Computed values

AgCo2NiF8 (space group Cmmm, no. 65); r²SCAN+rVV10 (remark: not the ground state); largest spin moment on one atom: 2.861 μB
M'-type gadolinium tantalate, (010) facet, t_film = 10.9 Å; r²SCAN; largest spin moment on one atom: 6.751 μB
Fe9Al15O32 (space group C2/m, no. 12); HSE12 (remark: not the ground state); largest spin moment on one atom: 4.184 μB
LaOH (space group F-43m, no. 216), neutral interstitial Li (Li_i), 24 atoms per supercell; AM05; largest spin moment on one atom: 0.061 μB